DFT results

| crystal | symmetry | case | method | remark | result |
|---|---|---|---|---|---|
| initially unpassivated In0.5Ga0.5As(110) with chlorine adsorbed to an areal density of 12.3 atoms/nm² | - | removal of one surface atom as InCl3(g), 1.46 nm^2 surface supercell | rev-vdW-DF2//r²SCAN+rVV10 | not checked against measurements; a rebuilt layer, which a real surface needn't reach; an upper bound; the alloy is an ordered stand-in | lowest removal energy found among the sites, with any ligands supplied by the surface 2.63 eV |
| monoclinic HfO2(010) between TiN(001) electrodes with 7.5 more O per nm² | - | Hf atom (bonded to 5 O at 2.03 to 2.27 Å and 1 N at 2.05 Å; bonded to the added N; 3.0 Å into the monoclinic HfO2(010) from the electrode's outer plane) at N on O's site (1.5 Å into the monoclinic HfO2(010) from the electrode's outer plane) in a stack | LAK ΔSCF on r²SCAN geometries | atoms' shifts narrowly missed their lab check; one small model of the interface; includes a wider rearrangement of the stack; the frozen core made Hf's shifts 21% too large in test molecules | Hf 4f core-level shift (CLS) referenced to the same atom in the defect-free cell -0.21 eV |
| amorphous Ga-Zn-O with Ga:Zn = 1:1 | - | O atom (bonded to 2 Ga and 1 Zn; 3.17 Å from the defect) at an O vacancy holding one H (charge -1; as H on metal; the missing O was bonded to 2 Ga and 1 Zn; nearest metals Ga at 1.7 Å, Ga at 2.0 Å, Zn at 2.2 Å, Ga at 3.6 Å and Ga at 3.6 Å) | r²SCAN | such values missed their lab check; a learned potential made the glass; metals trap two of the electrons | ¹⁷O quadrupolar coupling constant C_Q 4.50 MHz; ηQ 0.49 |
| reconstructed variant of F-bearing amorphous Al2O3 | - | one impact of a neutral 5 eV H atom, impinging normally, impact parameters 1.32 Å (F, 0.7 Å above the top) and 1.45 Å (Al, 0.5 Å below the top), slab 0 K, at the peak-force instant for the projectile | r²SCAN | not checked against measurements; one trajectory, not a mean; a learned potential made the glass | E_pot relative to the resting slab plus the isolated projectile 2.60 eV |
| Pt diffusion along the Σ5 (210)[001] symmetric tilt grain boundary in fcc Rh | - | - | PBEsol | the same calculation in r2SCAN missed its lab check | substitutional platinum energy relative to the most stable platinum state there 0.00 eV; energy of the Pt_Rh–V_Rh pair relative to the most stable Pt state there 1.24 eV; Pt interstitial(cy) energy relative to the Pt ground-state configuration there 1.29 eV |
| amorphous InGaZnO4 surface carrying 6.9 × 10¹⁴ OH/cm² | - | band of the O-H stretch of hydrogen-bonded OH bonded to Ga and In (the higher in wavenumber of 2 such; one mode per cell) at the reacting site after the step O-H* + WF6 → O-WF5* + HF, supercell cross-section 1.2 nm² | PBEsol | such values missed their lab check in r2SCAN+rVV10; one small patch, and a learned potential made the glass; the product may have lower forms | ν̃_harm 3488 cm-1 |
| dissociation of gaseous Nb(CF3)Cl4⁺ into isomerized Nb(CF3)Cl3⁺ and atomic Cl | - | - | ωB97M-V//ωB97X-D3(BJ) | not checked against measurements | 0 K dissociation energy 2.06 eV |
| amorphous Ga-Zn-O with Ga:Zn = 2:1 | - | O atom (bonded to 2 Ga and 1 Zn; 3.23 Å from the defect) at interstitial H (charge +1; as a hydroxyl; nearest metals Ga at 2.3 Å, Ga at 2.6 Å, Ga at 2.7 Å, Ga at 3.1 Å and Ga at 3.3 Å) | LAK on r²SCAN geometries | such values missed their lab check; a learned potential made the glass; includes a lasting rearrangement of the glass | ¹⁷O quadrupolar coupling constant C_Q 6.04 MHz |
| Al3Os2 | I4/mmm, tetragonal | free-standing [110] NW (diameter 0.63 nm), 10 atoms per unit cell, composition Al6Os4 | RPBE on rescaled r²SCAN geometries | functionals differ widely on its moments | density of states at the Fermi level 0.707 states/(eV atom) |
| amorphous In-Zn-O with In:Zn = 1:5 | - | Zn atom (bonded to 4 O; 3.34 Å from the defect) at an O vacancy holding two H (charge 0; as two H on metals; the missing O was bonded to 2 In and 2 Zn; nearest metals Zn at 2.1 Å, Zn at 2.1 Å, In at 2.2 Å, In at 2.8 Å and Zn at 3.2 Å) | r²SCAN | such values missed their lab check; a learned potential made the glass | nuclear quadrupole coupling constant C_Q of ⁶⁷Zn 16.2 MHz; ηQ 0.25 |
| (CH3)3CNH2(ads) → CH3C(CH2)(CH3)NH2(ads) + H(ads) on Mo(110) at a Cl precoverage of 8.0 nm⁻² | - | cell cross-section 1.12 nm^2 | rev-vdW-DF2 | this method missed its lab check on clean surfaces' barriers; the barrier may be too high, as the path starts above the reactants' lowest state | apparent activation energy relative to the gas-phase reactant 0.97 eV; difference in gas-referenced transition-state energy between the covered and clean surfaces (covered − clean) 1.68 eV |
| the aqueous cleavage of the Mo-O bond of MoO2(OH)-OMoO2OH (a cluster model of MoO3) by HF2⁻ | - | 1 further explicit water, etchant at 1 mol/L, a path on which the metal first binds the new group | LC-ωPBE-D3(BJ)/SMD//B3LYP-D4 | this method missed its lab check; the metal has fewer neighbors than in many solids, so may react far more easily than its film; the metal may hold too few waters; with so few waters the barrier may be far off; ωB97M-V's barriers on metals are below measured ones; forms with a further bridge, which can be much lower, were left out | Gibbs free energy barrier at 25 °C (largest rise from the reactants or any preceding minimum) 30.4 kJ/mol; log10 k (Eyring, per bond, k in s⁻¹, 25 °C, 1 M etchant) 7.5 |
| the reaction Ru(Me-amd)2* + O* → Ru(CH3NC(CH3)NCH2)(Me-amd)* + OH* on Ru(10-15) | - | Me-amd: N,N'-dimethylacetamidinate | rev-vdW-DF2 | this method missed its lab check; the barrier may be far too high, as the path may not begin at the reactant's lowest pose | energy barrier measured from the isolated adsorbed reactants 1.76 eV |
| Si-I | - | interstitial nickel adjacent to a substitutional sulfur dopant (Ni_i–S_Si), charge +1, spin 1/2, about C1 symmetry, nucleus: Ni with 1 S at 2.22 Å and 5 Si at 2.28 to 2.57 Å, part of the defect and with the most spin | HSE06 | not checked against measurements | nickel-61 quadrupolar coupling constant CQ -13.7 MHz; quadrupolar asymmetry parameter ηQ 0.10 |
| diamond-cubic Ge | Fd-3m | As on Ge's site next to P on Ge's site, at the measured lattice, charge 0, C3v symmetry | PBEsol | - | P–Ge separation averaged over 3 neighbours of the defect's phosphorus atom (64-site supercell, single-k-point sampling) 2.344 Å |
| 3-atom rhodium cluster on the α-cristobalite SiO2(101) surface functionalized with 4.9 NH2 groups per nm² | - | most stable structure located, not reacted with the substrate | rev-vdW-DF2 | the same calculation in r2SCAN+rVV10 missed its lab check; rests on an intact structure that is metastable against reacting with the surface; the surface is metastable, as it has a lower form | energy released per atom when isolated adatoms aggregate into the cluster (positive if exothermic) 0.62 eV; energy per metal atom referenced to the bulk phase of the metal 3.01 eV; binding energy per atom relative to free atoms (positive = bound) 3.10 eV |
| amorphous In-Zn-O with In:Zn = 1:3 | - | O atom (bonded to 1 In and 3 Zn at 1.96 to 2.30 Å), pristine structure from quench run 5 | r²SCAN | such values missed their lab check; a learned potential made the glass | ¹⁷O quadrupolar coupling constant C_Q 2.48 MHz; ηQ 0.75 |
| w-AlN | - | zinc on the aluminum site adjacent to silicon on the aluminum site (Zn_Al–Si_Al), charge +1, spin 1/2, about C1 symmetry, nucleus: Zn with 4 N at 1.95 to 2.22 Å, part of the defect, 2.22 Å from the atom with the most spin | DD-PBE0 on HSE06 geometries | - | zinc-67 nuclear quadrupole coupling constant (NQCC) 51.7 MHz; ∫(ρ↑ − ρ↓) dV over the atom's Voronoi cell 0.048 electrons |
| monoclinic HfO2 | - | lanthanum on the hafnium site adjacent to carbon on the oxygen site (La_Hf–C_O), 3-fold Hf-coordinated O site, mean distance 2.08 Å, total magnetic moment 1 μB for q = +2 and 2 μB for q = +1, metastable configuration for q = +2 | HSE06 | it has rearranged away from the named sites; one charge is never the lowest (negative U) | ΔQ (+2/+1) 3.15 amu^½ Å; largest shift in atomic position between the relaxed +2 and +1 charge states 0.20 Å |
| otherwise bare InN(10-10) | - | reaction In(CH3)2* + H* → InCH3* + CH4(g) (elimination from an adsorbed fragment; the group's CH3 leaves with the other site's H) at two bonded surface atoms (In-H and N-In(CH3)2), periodic surface cell, 1.61 nm² | rev-vdW-DF2//r²SCAN+rVV10 | not checked against measurements; the surface rearranged as it relaxed | desorption energy of the volatile product 0.19 eV |
| monoclinic O2Zr | P2_1/c, monoclinic | chlorine on the oxygen site adjacent to carbon on the oxygen site (Cl_O–C_O), charge 0, spin 1/2, on the O site with 4 Zr at a mean 2.21 Å and the O site with 3 Zr at a mean 2.09 Å, about C1 symmetry, nucleus: Cl with 3 Zr at 2.43 to 2.58 Å, 1 C at 2.49 Å and 3 O at 2.67 to 2.78 Å, part of the defect, 2.49 Å from the atom with the most spin | DD-PBE0 on HSE06 geometries | this charge is never the stable one; the isotropic part lacks core polarization | a_iso(³⁵Cl) 66.7 MHz; axial part b of the chlorine-35 hyperfine interaction (where A∥ = a + 2b) 15.6 MHz |
| lanthanum interstitial in amorphous La2Si2O7 | - | q = +1 e, Fermi level in mid-gap, arithmetic mean over the global-minimum sites of the cells | r²SCAN | not checked against measurements; a learned potential made the glass | solution energy referenced to bulk La -2.19 eV; insertion energy relative to an isolated La atom -6.11 eV |
| zinc-blende AsGa | - | gold on the gallium site (Au_Ga), 1×10^20 uncharged defects per cm³, each with 2 unpaired electrons | PBEsol (partly with r²SCAN force constants) + T-matrix and Boltzmann transport | the same calculation in r2SCAN missed its lab check; leaves out scattering by the defect's spin or reorientation; rough, as its electronic state depends on the k-points | lattice thermal conductivity reduction at 300 K 56 %; increase in thermal resistivity at 300 K 36 m K/kW |
| amorphous In-Ga-Zn oxide (In:Ga:Zn = 1:2:1) | - | O atom (neighbours Ga at 1.75 Å (which has 3 O), Zn at 1.98 Å (4 O), In at 2.25 Å (6 O); 3.41 Å from the defect) at an O vacancy (charge +2; the missing O was bonded to 2 In and 1 Ga; nearest metals Ga at 2.4 Å, In at 2.4 Å, In at 2.4 Å, Zn at 3.0 Å and In at 3.6 Å), 1 eV broadening, energy scale calibrated to ZnO's measured peak | r²SCAN with a full core hole | not checked against measurements; a learned potential made the glass | maximum cross-section σ_max of the 1st of 4 O K-edge absorption peaks 0.55 Mb; σ_abs at O K-edge peak 2 of 4 1.04 Mb; O K-edge XANES peak cross-section (peak 3 of 4) 0.74 Mb; O K-edge absorption cross section at the 4th of 4 peaks 0.36 Mb |
| the reaction Al(CH3CH(CH2)CH3)3* → Al(CH3CH(CH2)CH3)2* + CH3CH(CH2)CH3* on Al/Ni-terminated NiAl(110) precovered with 1.8 CH3CH(CH2)CH3 per nm² | - | 1.64 nm² cell | RPBE//rev-vdW-DF2 | - | apparent activation energy relative to the gas-phase reactant 1.24 eV |
| clean (111) surface of copper | - | one impact of a neutral 35 eV Ar atom, launched straight down at a 0 K slab, toward a spot 0.1 Å from the middle of the widest space between top atoms, on a line 1.36 Å from one top Cu and 1.47 Å from a second, depths counted down from the highest host atom, negative values lying above it | r²SCAN molecular dynamics | one trajectory, not a mean | substrate kinetic energy Ek at 280.1 fs 5.00 eV; substrate kinetic energy Ek at 531.2 fs 5.11 eV |
| CSi | P6_3mc, hexagonal | Si-site Cr at an a-type TED, 4H stacking, [0001] line with b = 1/3⟨11-20⟩, glide on (1-100), lowest-energy reconstruction found for the core, single defect per 10.1 Å length of dislocation | HSE06 on r²SCAN geometries | the same calculation in r2SCAN missed its lab check in Si; may not be converged with the cell's size; a better reconstructed core would probably bind less | dislocation binding energy with the Fermi level at the middle of the band gap, positive if attractive, defect charge 0 in the bulk and -1 at the dislocation core 2.52 eV; dislocation binding energy of the defect with charge 0, positive if attractive 2.21 eV; dislocation binding energy of the defect with charge -1, positive if attractive 3.29 eV |
| AlCV2 | P6_3/mmc, hexagonal | vacancy-assisted germanium migration, Al-site substitutional–vacancy pair, vacancy also on the Al site | PBEsol on r²SCAN geometries | the same calculation in r2SCAN missed its lab check; diffusion in real samples may be far faster | activation energy of diffusion with equilibrium vacancies, referenced to bulk Al 3.55 eV |
| amorphous Ga-Zn-O with Ga:Zn = 1:2 | - | O atom (bonded to 2 Ga and 2 Zn at 1.83 to 2.14 Å), pristine structure from quench run 5 | r²SCAN | such values missed their lab check; a learned potential made the glass; the sign means little, as η is near 1 | ¹⁷O quadrupolar coupling constant C_Q 1.80 MHz; ηQ 0.91 |
| amorphous Ga-Zn-O with Ga:Zn = 5:1 | - | O atom (bonded to 3 Ga; 3.89 Å from the defect) at interstitial H (charge -1; as a hydroxyl; nearest metals Zn at 2.5 Å, Ga at 2.5 Å, Ga at 2.5 Å, Ga at 2.6 Å and Ga at 2.8 Å) | LAK on r²SCAN geometries | such values missed their lab check; a learned potential made the glass; metals trap two of the electrons; includes a lasting rearrangement of the glass | ¹⁷O quadrupolar coupling constant C_Q 5.61 MHz |
| Cl added to a Ga dangling bond backed by two As and one O, near the interface between Al2O3 and the cation-terminated (001) face of In0.5Ga0.5As | - | 0.3 Å inside In0.5Ga0.5As from interface 2, where its bottom cation-terminated (001) surface meets Al2O3 | HISS | one site in one model; one charge is only metastable; a lower structure may be missing; the passivant also bonds to other atoms; the same calculation in HSE06 missed its lab check | thermodynamic charge-state transition energy (0/-2) from the valence band top of In0.5Ga0.5As 1.53 eV |
| gaseous NiMe2(tmeda)⁺ | - | cation of: dimethyl(tetramethylethylenediamine)nickel | ωB97M-V//ωB97X-D3(BJ) | - | ground-state spin multiplicity (2S + 1) 2 |